Task: estimate the DFT (LDA) result for Au2AlGaGe2Se8 (C2) (remark: doubtful: it includes the strain energy of another functional's geometry).
Answer: excess enthalpy over a mechanical mixture of I-4 AuGaGeSe4 and I-4 AuAlGeSe4 0.299 meV/atom